Crystal & Symmetry & observed & Method & Remark & E_f [eV per atom] \\
\hline
YAgAl & P-62m & - & r²SCAN+SOC & doubtful: it includes the strain energy of another functional's geometry & -0.46 \\
MgMo2Ni2Rh & I4mm & - & MACE-MPA-0 (machine-learned potential) & - & -0.11 \\
Ta6CrRu & I4/mmm & - & r2SCAN & - & -0.14 \\
WTi3Mo2C6 & C2/m & - & r²SCAN+SOC & doubtful: it includes the strain energy of another functional's geometry & -0.57 \\
Zr3Ir2RhIn3 & P-62m & - & LDA & doubtful: it includes the strain energy of another functional's geometry & -0.69 \\
Ga7P2As3Sb2 & R3m & - & LDA & doubtful: it includes the strain energy of another functional's geometry & -0.25 \\
Fe2Pt4Ni3 & C2/m & - & PBEsol & - & -0.16 \\
LiCuZnHfS4 & P222 & - & SevenNet-0 (machine-learned potential) & - & -1.00 \\
Nb4VC5 & C2/m & - & HSE06 & doubtful: it includes the strain energy of another functional's geometry & -0.63 \\
Cu2TiTe3 & P21/m & - & SevenNet-0 (machine-learned potential) & doubtful: it includes the strain energy of another functional's geometry & -0.45 \\
ZrTiN & Pmmn & - & r2SCAN & - & -1.36 \\
ZrW4Mo5 & P4/mmm & - & MACE-MPA-0 (machine-learned potential) & - & -0.02 \\
SrScP & P4/nmm & - & r2SCAN & - & -1.06 \\
Hf2ScRh2In3 & Ama2 & - & vdW-DF-C09 & doubtful: it includes the strain energy of another functional's geometry & -0.61 \\
ordered Cs0.5Rb0.5NpCuS3 & Amm2 & - & r2SCAN & doubtful: it includes the strain energy of another functional's geometry & -1.56 \\
MoSi2-type Au2Al & I4/mmm & Au2Al (γ): formation enthalpy = -104.7 kJ/mol & MS0 & doubtful: it includes the strain energy of another functional's geometry & -0.48 \\